Calculated properties

Formula & System & Method & Remark & Bader atomic charge q(O) in the electronic ground state [e] & Bader charge of O with the core hole (hole charge included) [e] \\
\hline
α-cristobalite SiO$_{2}$(101) surface with 4.9 single silanol groups per nm² & surface O atom (bonded to H and Si, and to Hf of the adsorbate; level with the adsorbate-free surface's top heavy atom) beside the adsorbed product of the step O-HfCl3* + iPrOH → O-HfCl2(OiPr)* + HCl (earlier: HfCl4 binds at O-H and loses Cl as HCl), at a coverage of 0.61/nm² & r²SCAN on r²SCAN+rVV10 geometries & the product may have lower forms & -1.49 & -0.91 \\